Computed values

1. Y3Ni2Ge4 (space group C2/m): r2SCAN meta-GGA electrons per atom (filled shells, Ge 4p) 3.1, band centre from the Fermi level (filled shells, Ge 4p) -2.95 eV
2. delafossite CuScO2 (space group R-3m): r2SCAN shifted to the HSE06 gap onset of direct absorption at 1 per μm 3.65 eV, theoretical onset above band gap 0.05 eV, onset of direct absorption at 10 per μm 3.73 eV, direct absorption at 589 nm 0.00 per μm, efficiency of an ideal solar cell 0.5 μm thick by direct absorption 0.7 %